Simulation summary

formula & space group & theory & remark & formation energy [eV per atom] \\
\hline
AgCuIn & I4mm & SCAN & doubtful: it includes the strain energy of another functional's geometry & 0.0 \\